rev-vdW-DF2 gives MoCl4 on CO-precovered Mo(110) (10.7 CO/nm²) (1.12 nm² cell) (remark: this method missed its lab check on clean surfaces; it may split as it lands; a ligand has nearly left the adsorbed molecule; an adsorbed state may be short-lived; it binds differently on the clean surface) a change in adsorption energy relative to the clean surface (positive = weaker binding) of 4.51 eV.